r²SCAN gives ZnCd4F10 in R-3m a minimum zinc–fluorine bond distance d_min of 2.04 Å and a minimum cadmium–fluorine bond distance d_min of 2.26 Å. r²SCAN gives InFeRh2 in P4/mmm a minimum rhodium–iron bond distance d_min of 2.69 Å and a minimum rhodium–indium bond distance d_min of 2.69 Å. r²SCAN gives AuSbF6 in P-1 a minimum antimony–fluorine bond distance d_min of 1.88 Å and a minimum gold–fluorine bond distance d_min of 2.10 Å. r2SCAN+rVV10 gives AgCs2Se6 in P-1 a Se–Se nearest-neighbor distance of 2.36 Å, a minimum silver–selenium bond distance d_min of 2.59 Å and a minimum cesium–selenium bond distance d_min of 3.59 Å. r²SCAN gives Ca2Sr3Ba3 in Immm a minimum barium–calcium bond distance d_min of 4.13 Å, a minimum strontium–calcium bond distance d_min of 4.13 Å and a minimum barium–strontium bond distance d_min of 4.34 Å. r2SCAN+rVV10 gives Ca6CeTe8 in Fm-3m a minimum cerium–tellurium bond distance d_min of 3.10 Å and a minimum calcium–tellurium bond distance d_min of 3.16 Å. r²SCAN gives NbInCaO5 in C2/c a minimum niobium–oxygen bond distance d_min of 1.97 Å, a minimum indium–oxygen bond distance d_min of 2.03 Å and a minimum calcium–oxygen bond distance d_min of 2.30 Å. r2SCAN+rVV10 gives BaCaCdP2 in Cmc21 a minimum cadmium–phosphorus bond distance d_min of 2.60 Å, a minimum calcium–phosphorus bond distance d_min of 2.88 Å and a minimum barium–phosphorus bond distance d_min of 3.21 Å. r2SCAN+rVV10 predicts that C14H14Cl2HgN2O in P-1 has a minimum hydrogen–carbon bond distance d_min of 1.08 Å, a minimum nitrogen–carbon bond distance d_min of 1.28 Å, a minimum carbon–oxygen bond distance d_min of 1.33 Å, a C–C nearest-neighbor distance of 1.38 Å, a minimum nitrogen–mercury bond distance d_min of 2.22 Å and a minimum mercury–chlorine bond distance d_min of 2.38 Å. r²SCAN predicts that Rh2O3 in Pbcn has a minimum rhodium–oxygen bond distance d_min of 1.99 Å. r2SCAN+rVV10 gives Pt2BaSb in R-3m a minimum platinum–antimony bond distance d_min of 2.69 Å and a minimum barium–platinum bond distance d_min of 3.35 Å. r2SCAN+rVV10 gives Bi3In2Cs3 in Cmcm a minimum indium–bismuth bond distance d_min of 3.01 Å and a minimum cesium–bismuth bond distance d_min of 3.59 Å. r²SCAN predicts that K6TeO6 in R-3 has a minimum tellurium–oxygen bond distance d_min of 1.98 Å and a minimum potassium–oxygen bond distance d_min of 2.60 Å. r²SCAN gives AlSr2 in I4/mmm a minimum strontium–aluminum bond distance d_min of 3.42 Å. r²SCAN predicts that PaBeSrN3 in P21/m has a minimum beryllium–nitrogen bond distance d_min of 1.66 Å, a minimum protactinium–nitrogen bond distance d_min of 2.26 Å and a minimum strontium–nitrogen bond distance d_min of 2.68 Å. r²SCAN predicts that NbAgNa2Se4 in I-42m has a minimum niobium–selenium bond distance d_min of 2.43 Å, a minimum silver–selenium bond distance d_min of 2.72 Å and a minimum sodium–selenium bond distance d_min of 3.16 Å. r2SCAN+rVV10 gives C12H9ClN4Pt in C2/c a minimum carbon–hydrogen bond distance d_min of 1.08 Å, a minimum carbon–nitrogen bond distance d_min of 1.33 Å, a C–C nearest-neighbor distance of 1.38 Å, a minimum platinum–carbon bond distance d_min of 1.91 Å and a minimum platinum–chlorine bond distance d_min of 2.43 Å. r²SCAN gives Ti2Rh3Zn in P4/mmm a minimum titanium–rhodium bond distance d_min of 2.59 Å and a minimum rhodium–zinc bond distance d_min of 2.66 Å. r²SCAN predicts that BeNaSb in P63/mmc has a minimum beryllium–antimony bond distance d_min of 2.40 Å and a minimum sodium–beryllium bond distance d_min of 3.34 Å. r2SCAN+U predicts that Al4CoCa3O10 in Pca21 has a minimum aluminum–oxygen bond distance d_min of 1.73 Å, a minimum cobalt–oxygen bond distance d_min of 1.93 Å and a minimum calcium–oxygen bond distance d_min of 2.31 Å. r2SCAN+U gives FeNi4Li3O8 in P-1 a minimum nickel–oxygen bond distance d_min of 1.90 Å, a minimum iron–oxygen bond distance d_min of 2.00 Å and a minimum lithium–oxygen bond distance d_min of 2.01 Å. r2SCAN+rVV10 predicts that La3SI7 in P3m1 has a minimum lanthanum–sulfur bond distance d_min of 2.76 Å and a minimum lanthanum–iodine bond distance d_min of 3.18 Å. r²SCAN predicts that NiMn3Ta2 in R-3m has a minimum manganese–nickel bond distance d_min of 2.44 Å and a minimum tantalum–manganese bond distance d_min of 2.87 Å. r²SCAN gives RhNi2Ba in Pmmn a minimum nickel–rhodium bond distance d_min of 2.40 Å and a minimum barium–nickel bond distance d_min of 3.00 Å.